r²SCAN gives BeCd₆Te₇ (space group #146) a Debye temperature from elastic constants of 177.8 K.